Simulation summary

tetragonal Ba2OsO5 (barium osmium oxide) [P4/mmm]
functional: DFT (r2SCAN)
largest atomic magnetic moment: 0.72 μ_B
μ_0M: 0.00 T
min(E_non-FM) − E_FM: -115.6 meV per magnetic atom